Simulation summary

| crystal | space group | system | theory | remark | result |
|---|---|---|---|---|---|
| YSeF | P21/m | interstitial F, in the growth that favours it most | r2SCAN with HSE06 band edges | further charges may be stable | defect formation energy at the valence band maximum (q = +1) 1.30 eV; defect formation energy at the valence band maximum (q = -1) 2.75 eV |
| orthorhombic CdBeS$_2$ | Pna2$_1$ | substitutional fluorine impurity at the sulfur site, site 4a at 0.05 0.6 0.66, in the growth that favours it most | r2SCAN with HSE06 band edges | further charges may be stable | defect formation energy at the valence band maximum (q = +1) -0.25 eV; defect formation energy at the valence band maximum (q = 0) 2.12 eV; defect formation energy at the valence band maximum (q = -1) 4.39 eV |